When random substitution of aluminum by tantalum in Al3Ta (space group I4/mmm) (6.2 point defects per 100 sites of the D0₂₂ lattice, corresponding to 8% of the aluminum sites) is calculated with PBEsol, the typical dNN(Ta–Ta) is 2.84 angstrom, the typical shortest Ta–Al distance for each Ta atom is 2.72 angstrom and the typical dNN(Al–Al) is 2.72 angstrom.

We ran ωB97M-V/SMD//B3LYP-D4 on Si-F bond breaking in SiF3-F (etchant: NH3, solvent: water) (3 additional explicit water molecules, 1 M etchant, associative mechanism) (remark: this method missed its lab check; no saddle was found, so a constrained structure stands in for it; in ωB97M-V/SMD it lies below a neighboring minimum, so is no barrier from that side) and found that its first transition-state Gibbs energy referenced to infinitely separated reactants (silicon–oxygen bond formation and 2 hydrogen transfers, 25 °C) is 30.8 kJ/mol.

When the oxygen–tungsten complex (O_i–W_In) in GaInO4Zn (space group P2/m) (Ga and Zn ordered in rows, charge +3, C1 symmetry, local vibrational mode: the only one found about its light atoms, mainly a stretch of O-O) is calculated with r²SCAN (remark: its lab check passed, but had no case like this; further local modes may be missing), the harmonic vibrational frequency is 987 cm⁻¹, the harmonic frequency ω with the defect oxygen atom labeled as ¹⁸O instead of ¹⁶O is 956 cm⁻¹ and the harmonic LVM frequency (¹⁸O instead of ¹⁶O on one atom 1.43 Å away from the defect oxygen) is 964 cm⁻¹.

When the reaction CH3NCH2* + O* → CH3NCH* + OH* on Cu(111) is calculated with harmonic transition-state theory on r²SCAN+rVV10//rev-vdW-DF2 (remark: the same calculation in rev-vdW-DF2 missed its lab check on barriers), the log10 of the site-normalized backward rate constant in s⁻¹ at unit coverages, 300 °C is 3.7.

When SiIN(CH3)2 on Si-terminated C54-TiSi2(111) is calculated with rev-vdW-DF2, the shortest N–Si bond length between adsorbate and surface is 2.06 angstrom, the shortest Si–Ti bond length between adsorbate and surface is 2.43 angstrom, the shortest bond from adsorbate Si to surface Si is 2.48 angstrom, the d_C–N of the adsorbed species is 1.48 angstrom, the d_N–Si of the adsorbed species is 1.87 angstrom and the d_Si–I of the adsorbed species is 2.50 angstrom.

We ran r²SCAN on an O atom (of a hydroxyl; neighbours Ga at 1.85 Å (which has 4 O), In at 2.16 Å (5 O); H at 0.990 Å; 0.99 Å from the defect) at interstitial H (charge +1; as a hydroxyl; nearest metals Ga at 2.4 Å, Ga at 2.6 Å, In at 2.8 Å, Zn at 3.1 Å and In at 3.3 Å) in amorphous In-Ga-Zn-O (In:Ga:Zn = 1:1:2) (remark: such values missed their lab check; a learned potential made the glass) and found that its nuclear quadrupole coupling constant C_Q of ¹⁷O is 7.65 MHz and its η (EFG) is 0.56.

We ran DD-r²SCAN on a molybdenum dopant on a zirconium site (Mo_Zr) in m-O2Zr (total magnetic moment 2 μB for q = 0 and 3 μB for q = -1) (remark: such barriers missed their lab check, and real ones can be far lower) and found that its Eb (Marcus), electron capture, q = 0 is 0.04 eV.

We ran ωB97M-V//PBE0-D3(BJ) on the gas-phase reaction Cr(Me-amd)3 + H2O → Cr(OH)(Me-amd)2 + HMe-amd (Me-amd: N,N'-dimethylacetamidinato) (remark: not checked against measurements; the saddle lies below the separated products; a lower saddle may have been missed; the barrier from the reactants' complex may be much higher) and found that its one-step enthalpic barrier at 298 K, measured from the isolated reactants is 22.6 kJ/mol, its GTS − ΣG(separated reactants) at 298 K and 1 bar, one step is 79 kJ/mol, its GTS − ΣG(separated reactants) at 500 K and 1 bar, one step is 115 kJ/mol and its GTS − ΣG(separated reactants) at 700 K and 1 bar, one step is 150 kJ/mol.

We ran RPBE ΔSCF on r²SCAN+rVV10 geometries on a Cl atom (bonded to Zr, and to Ni of the surface) of intact adsorbed ZrCl4 on bare (010) surface of NiSi (space group Pnma, b < a and b < c) (areal coverage of 0.89 per square nanometer) (remark: its lab check passed, but had no case like this; the thin slab distorts; the surface is metastable, as it has a lower form; a bond of the surface opens) and found that its chlorine 2p3/2 electron binding energy below the Fermi level after calibration against a single experimental peak is 198.58 eV.

When the reaction MoF6 → MoF5* + F* on bare cubic TaN(100), distorted (1.54 nm² surface unit cell) is calculated with r²SCAN+rVV10 (remark: a structure isn't fully relaxed; the ideal slab's distortion is peculiar to this cell), the Bader charge on the reacting Ta atom in the transition state is 2.26 e, the Bader charge on the reacting Mo atom in the transition state is 1.99 e and the Bader charge on the reacting F atom in the transition state is -0.69 e.

We ran r²SCAN on GeLuRh (space group Pnma) (r2SCAN-relaxed structure, b < a < c) and found that its G/A (ballistic) across (111) is 0.341 ×10¹⁵ S/m².

When the reaction Si2Cl6* → 2 SiCl3* on Si-terminated hexagonal MoSi2(10-11) is calculated with harmonic transition-state theory on r²SCAN+rVV10//rev-vdW-DF2 (remark: the same calculation in rev-vdW-DF2 missed its lab check on barriers; a lower path, on which other bonds change too, may exist; only an estimate, as no saddle converged), the log10 k_fwd (s⁻¹) at 200 °C is -3.2, the log10 k_fwd (s⁻¹) at 300 °C is -0.3, the log10 k_fwd (s⁻¹) at 400 °C is 1.7, the log10 of the site-normalized backward rate constant in s⁻¹ at unit coverages, 300 °C is -7.2 and the log10 of the fraction of gas-phase collisions with the surface that lead to reaction at 300 °C is -12.8.

When wurtzite Al0.75Sc0.25N doped with Zr (18.8% of cation sites), charge-compensated by cation vacancies (6.25% of cation sites) (stress-free, Al24Sc12Zr9N48 SQS supercell, one configuration, monodomain) is calculated with HSE06 (remark: the same calculation in r2SCAN+rVV10 missed its lab check), the piezoelectric tensor component d33 is 45.8 pm/V, the piezoelectric tensor component d31 is -15.7 pm/V, the piezoelectric tensor component d15 is -0.6 pm/V and the d33,f (clamped film, along c) is 21.43 pm/V.

When the step in which adsorbed CoCl2 and adsorbed SiI3 react to give adsorbed CoCl and adsorbed SiClI3 on Co/Si-terminated CoSi(100) is calculated with harmonic transition-state theory on optB88-vdW//rev-vdW-DF2 (remark: the same calculation in rev-vdW-DF2 missed its lab check on barriers; only an estimate, as no saddle converged; further bonds break past the saddle), the log10 k_fwd (s⁻¹ per site, unit coverages) at 200 °C is 6.5, the log10 k_fwd (s⁻¹ per site, unit coverages) at 300 °C is 7.6 and the log10 k_fwd (s⁻¹ per site, unit coverages) at 400 °C is 8.4.

When perovskite-structured BaZrO3 ((001) film at +3% biaxial strain, space group Ima2, pseudocubic axes a ≤ b) is calculated with r²SCAN+rVV10 (remark: not checked against measurements; functionals disagree on how polar it is; its symmetry isn't settled), the average a-axis polar displacement of zirconium atoms is 0.010 angstrom, the b component of the average Zr polar displacement is 0.010 angstrom and the mean Zr polar displacement along the c axis is 0.000 angstrom.

We ran r²SCAN ΔSCF on r²SCAN+rVV10 geometries on a Ti atom (in C6H18N3Ti; bonded to 3 N, and to 2 O of the surface) of the adsorbed product of the step Ti(NMe2)4 → Ti(NMe2)3* + NMe2* on O(2×2)/Ru(0001) surface with hcp-site O at 1/4 ML coverage (areal coverage of 0.99 per square nanometer) (remark: its lab check passed, but had no case like this; its calibration, in a metal, may not carry over; the product may have lower forms; less sure for a transition metal in a compound) and found that its titanium 2p3/2 electron binding energy below the Fermi level after calibration against a single experimental peak is 455.39 eV.